First-principles data

Calculations on Pb3SnSeTe2S in #25 (under biaxial strain of -0.8% in the (001) plane) with DFT (r2SCAN) (remark: doubtful: the cell may not be fully relaxed) yield an energy relative to the unstrained structure of 1.509 meV atom⁻¹.
With MACE-MPA-0 (machine-learned potential), we obtain for Ca4Bi4O8IBr3 in Cm (-0.5% biaxial strain in the (010) plane) an energy relative to the unstrained structure of 0.333 meV atom⁻¹ and a mean in-plane stress (negative in compression) of -0.502 GPa.
Calculations on Cs2InSb in #11 (ε_[010] = +1%, uniaxial) with PET-OMAD-S (machine-learned potential) yield an energy relative to the unstrained structure of 0.302 meV atom⁻¹ and a stress along the uniaxial loading direction (positive for tension) of 0.204 GPa.
Calculations on Ta5W3 in #155 (uniaxial strain ∥ [0001]: +2%, transverse dimensions constant) with EAM (force field) yield an energy relative to the unstrained structure of 6.451 meV atom⁻¹ and a stress along the uniaxial loading direction (positive for tension) of 5.842 GPa.
With PET-OMat-S (machine-learned potential), we obtain for FeCo8 in #139 (ε_[100] = -1.6%, uniaxial) an energy relative to the unstrained structure of 2.174 meV atom⁻¹ and a stress along the uniaxial loading direction (positive for tension) of -4.079 GPa.
Calculations on FeCoPtNi in #47 (under biaxial strain of -0.5% in the (001) plane) with EAM (force field) yield an energy relative to the unstrained structure of 0.234 meV atom⁻¹ and a mean in-plane stress (negative in compression) of -0.652 GPa.
Calculations on Pd3Si4 in #12 (under biaxial strain of -1% in the (001) plane) with DFT (r2SCAN) (remark: doubtful) yield an energy relative to the unstrained structure of 1.534 meV atom⁻¹.
Calculations on Sc2TeS in #160 (under biaxial strain of +2% in the (10-10) plane) with DFT (r2SCAN) yield an energy relative to the unstrained structure of 8.954 meV atom⁻¹ and a mean in-plane stress (negative in compression) of 3.350 GPa.
With EAM (force field), we obtain for ZrPd2Cu in #139 (under biaxial strain of -4.5% in the (110) plane) (remark: doubtful: it relaxed to a cell whose proportions differ from the given one's by over 8%) an energy relative to the unstrained structure of 50.88 meV atom⁻¹ and a mean in-plane stress (negative in compression) of -11.02 GPa.
Calculations on Ti4TaAl5 in #123 (under biaxial strain of -1.6% in the (001) plane) with MACE-MPA-0 (machine-learned potential) yield an energy relative to the unstrained structure of 5.125 meV atom⁻¹ and a mean in-plane stress (negative in compression) of -3.238 GPa.
With SevenNet-l3i5 (machine-learned potential), we obtain for cadmium tin phosphide chalcopyrite ((001)-plane biaxial strain: +3%, cell clamped out of plane) an energy relative to the unstrained structure of 16.64 meV atom⁻¹ and a mean in-plane stress (negative in compression) of 3.150 GPa.
With PET-OMat-S (machine-learned potential), we obtain for Ta2Nb2SiC2 in #160 (under biaxial strain of +2.4% in the (0001) plane) an energy relative to the unstrained structure of 12.28 meV atom⁻¹ and a mean in-plane stress (negative in compression) of 5.651 GPa.
Calculations on PtRhCo8 in #83 (under biaxial strain of +3% in the (001) plane) with SevenNet-l3i5 (machine-learned potential) yield an energy relative to the unstrained structure of 6.018 meV atom⁻¹ and a mean in-plane stress (negative in compression) of 2.306 GPa.
With PET-OMat-S (machine-learned potential), we obtain for WRh2Al in P4/mmm (-1% biaxial strain in the (100) plane) an energy relative to the unstrained structure of 4.299 meV atom⁻¹ and a mean in-plane stress (negative in compression) of -4.968 GPa.
Calculations on Na2ThSb2 in P-3m1 (+1.5% shear strain between [1-100] and [11-20]) with hybrid DFT (HSE06) yield an energy relative to the unstrained structure of 0.540 meV atom⁻¹ and a shearing stress of 0.366 GPa.
With DFT (r2SCAN), we obtain for RuIn3 in P42/mnm (+1% uniaxial strain along [100], other dimensions held) an energy relative to the unstrained structure of 1.071 meV atom⁻¹ and a stress along the uniaxial loading direction (positive for tension) of 1.592 GPa.
Calculations on TiRhCoGe in #160 (under biaxial strain of -1.6% in the (0001) plane) with DFT (PBEsol) (remark: doubtful) yield an energy relative to the unstrained structure of 7.742 meV atom⁻¹.
Calculations on gray arsenic (under biaxial strain of -2.4% in the (0001) plane) with rev-vdW-DF2 yield an energy relative to the unstrained structure of 10.57 meV atom⁻¹ and a mean in-plane stress (negative in compression) of -2.955 GPa.
Calculations on CuGaTeS in #9 ((001)-plane biaxial strain: +2%, cell clamped out of plane) with DFT (PBEsol) (remark: doubtful: two programs disagree under PBEsol) yield an energy relative to the unstrained structure of 7.602 meV atom⁻¹.
Calculations on Zn3V2O8 (zinc orthovanadate) in #166 (under biaxial strain of +1% in the (0001) plane) with DFT (PBEsol) yield an energy relative to the unstrained structure of 1.063 meV atom⁻¹ and a mean in-plane stress (negative in compression) of 2.001 GPa.
Calculations on Hf2NiSi2 in #12 ((001)-plane biaxial strain: +2.4%, cell clamped out of plane) with PET-OMat-S (machine-learned potential) yield an energy relative to the unstrained structure of 20.79 meV atom⁻¹ and a mean in-plane stress (negative in compression) of 8.350 GPa.
With MACE-MPA-0 (machine-learned potential), we obtain for Zr5CdPb3 in P63/mcm (+1% biaxial strain in the (0001) plane) an energy relative to the unstrained structure of 3.348 meV atom⁻¹ and a mean in-plane stress (negative in compression) of 2.261 GPa.
Calculations on NaCu2VS4 in #111 (ε_[110] = -1.2%, uniaxial) with SevenNet-l3i5 (machine-learned potential) yield an energy relative to the unstrained structure of 0.403 meV atom⁻¹ and a stress along the uniaxial loading direction (positive for tension) of -0.435 GPa.
With DFT (PBEsol), we obtain for Al2PAs in #160 (under biaxial strain of -0.8% in the (10-10) plane) an energy relative to the unstrained structure of 1.420 meV atom⁻¹ and a mean in-plane stress (negative in compression) of -1.267 GPa.
With rev-vdW-DF2, we obtain for Cd2Hg2STe3 in P3m1 (+1% biaxial strain in the (0001) plane, other dimensions held) an energy relative to the unstrained structure of 1.812 meV atom⁻¹ and a mean in-plane stress (negative in compression) of 0.840 GPa.
With PET-MAD-S 1.6+D3(BJ) (machine-learned potential), we obtain for Be3Zn4S5Se2 in #160 (+6.75% shear, axes [1-100] and [0001]) an energy relative to the unstrained structure of 9.166 meV atom⁻¹ and a shearing stress of 2.401 GPa.
With GFN1-xTB (tight binding), we obtain for GaAl5As6 in Pmm2 (+1.2% biaxial strain in the (001) plane) an energy relative to the unstrained structure of 1.472 meV atom⁻¹ and a mean in-plane stress (negative in compression) of 0.882 GPa.
With PET-MAD-S 1.6 (machine-learned potential), we obtain for Zr2PbP in #194 (under biaxial strain of -1% in the (10-10) plane) an energy relative to the unstrained structure of 2.118 meV atom⁻¹ and a mean in-plane stress (negative in compression) of -1.454 GPa.
Calculations on C40 CrSi2 in P6222 (+1% uniaxial strain along [0001], other dimensions held) with SevenNet-l3i5 (machine-learned potential) yield an energy relative to the unstrained structure of 1.226 meV atom⁻¹ and a stress along the uniaxial loading direction (positive for tension) of 3.240 GPa.
With r2SCAN+rVV10, we obtain for Sc2SeTe2 in #166 (under biaxial strain of +1.6% in the (0001) plane) an energy relative to the unstrained structure of 4.350 meV atom⁻¹ and a mean in-plane stress (negative in compression) of 1.548 GPa.
With PET-MAD-S 1.6 (machine-learned potential), we obtain for monteponite (cadmium oxide) (under biaxial strain of +2% in the (110) plane) an energy relative to the unstrained structure of 7.011 meV atom⁻¹ and a mean in-plane stress (negative in compression) of 4.274 GPa.
With hybrid DFT (HSE06), we obtain for MgCd3O4 in #47 ((001)-plane biaxial strain: +3%, cell clamped out of plane) (remark: doubtful: two programs disagree under PBEsol) an energy relative to the unstrained structure of 20.80 meV atom⁻¹.